Simulation summary

formula	system	theory	remark	⁷¹Ga NMR quadrupolar coupling parameter C_Q [MHz]
a-InGaZnO<sub>4</sub> (low density, 5.24 g/cc)	Ga atom (bonded to 4 O at 1.76 to 2.08 Å), defect-free, quenched sample 3	HSE06 on r²SCAN geometries	such values missed their lab check; a learned potential made the glass	38.5